Co2CuAl2 (space group I4/mmm), (110) facet, film 8.0 angstroms in thickness | DFT-PBEsol | nearest-neighbor distance averaged over all atoms 2.396 Å | film thickness measured between the outermost atomic centers 6.283 Å | shortest interatomic distance 2.321 Å
Cs2AuH5 (space group I4mm), (100) facet, film 6.2 angstroms in thickness | WC | E_vac − E_VBM 3.13 eV
FeIr2 (space group C2/m), (100) facet, film 9.3 angstroms in thickness | r2SCAN+rVV10 (remark: not the ground state) | density of states within about 0.2 eV of the Fermi energy 0.990 states/eV per atom | electron spin polarization in an energy window around EF -2.04 % | maximum local spin moment 3.205 μB
WMo2S5Te (space group Cm), two-dimensional (2D) nanosheet, 3 monolayers | HSE06+D3(BJ) | calculated bandgap energy 0.41 eV
Y2IrAuC (space group P4/mmm), Ni substituting for Au, 12.5% Ni | rev-vdW-DF2 | density of states within about 0.4 eV of the Fermi energy 0.396 states/eV per atom
orthorhombic dicadmium stannate, (110) facet, film 9.7 angstroms in thickness | vdW-DF3-opt2 (remark: doubtful: it includes the strain energy of another functional's geometry) | surface energy γ 1.30 J m⁻²
Ti2Al2Hf2C5 (space group R-3m), neutral Hf-site vacancy (V_Hf), 33-atom cell, chemical potentials of the pure elements | r2SCAN+SOC (remark: doubtful: it includes the strain energy of another functional's geometry) | energy of formation 6.60 eV
ZrSn4S2Se8 (space group P3m1), neutral Se-site vacancy (V_Se) (site 5 of 8), 45-atom cell, chemical potentials of the pure elements | r2SCAN+D3(BJ) | energy of formation 1.53 eV